lithium scandium nickel silicide (LiScNiSi) (space group F-43m) by TASK -> average electron effective mass 0.82 m_0
C6H8Al2O4 (space group P-1), ε_[001] = +2%, uniaxial by rMS-RPBEl -> average electron effective mass 0.84 m_0